Task: estimate the PBEsol result for monoclinic ordered MgS0.25Te0.75 [Cm] ((001) biaxial strain, ε = -2%).
Answer: static dielectric constant 8

Q: What does HSE06 give for SnSi5Ge4 [Imm2]?
A: The formation energy is 0.1 eV/atom.

Q: What does PBEsol give for cubic Mn3ZnC [Pm-3m] ((110) biaxial strain, ε = -2.4%)?
A: The computed band gap is 0.0 eV.

Q: What does HSE06 give for tetragonal CuGaSn [P4/nmm]?
A: The computed band gap is 0.0 eV.

Task: estimate the HISS+SOC result for monoclinic Na2ThSnS4 [P2/m].
Answer: volume 25 Å³/atom

Q: What does PET-OMat-S (machine-learned potential) give for tetragonal magnesium germanium nitride [I-42d]?
A: The lowest optical phonon at the zone centre (negative if imaginary) is 245.2 cm⁻¹, the mean lattice thermal conductivity at 300 K is 52.53 W/(m K), the lattice thermal conductivity across the c axis at 300 K is 52.23 W/(m K), the lattice thermal conductivity along the c axis at 300 K is 53.12 W/(m K) and the mean lattice thermal conductivity at 300 K with a single isotope of each element is 57.96 W/(m K).

Task: estimate the BEEF-vdW result for cubic aluminium niobate [F-43m].
Answer: mean electron effective mass 0.70 m_e

Task: estimate the HSE06 result for L12 CrPd3 [Pm-3m] (-1.5% uniaxial strain along [001]).
Answer: density of states within about 0.4 eV of the Fermi level 0.774 states/eV per atom, spin polarisation near the Fermi level -14.44 % and largest spin moment on one atom 3.820 μB